Simulation summary

formula	case	method	remark	result
MoO2Br2* → MoOBr2* + O* on Mo(110)	-	harmonic transition-state theory on rev-vdW-DF2	this method missed its lab check on barriers; it probably has a faster way to split; further bonds break past the saddle	log10 k_fwd (s⁻¹) at 200 °C 8.9; log10 k_fwd (s⁻¹) at 300 °C 9.5; log10 k_fwd (s⁻¹) at 400 °C 10.0; lg(k_rev/s⁻¹) at 300 °C, site-normalised, unit coverages 8.1; log10 of the reactive sticking coefficient at 300 °C 0.0
reaction Ru(tmm)(CO)3* + O* → Ru(CO)3* + CH2C(CH2)CH2O* on Ru(0001) precovered with 10.1 O per nm²	1.59 nm² cell, tmm: trimethylenemethane	harmonic transition-state theory on rev-vdW-DF2	this method missed its lab check on clean surfaces' barriers; the barrier may be far too high, as the path may not begin at the reactant's lowest pose; the barrier may be too low, as DFT didn't follow the whole path; DFT didn't follow the whole path; may be too fast, as any rise to the separated fragments isn't counted	lg(kf/s⁻¹) at 200 °C, site-normalised, unit coverages -11.1; lg(kf/s⁻¹) at 300 °C, site-normalised, unit coverages -6.9; lg(kf/s⁻¹) at 400 °C, site-normalised, unit coverages -3.9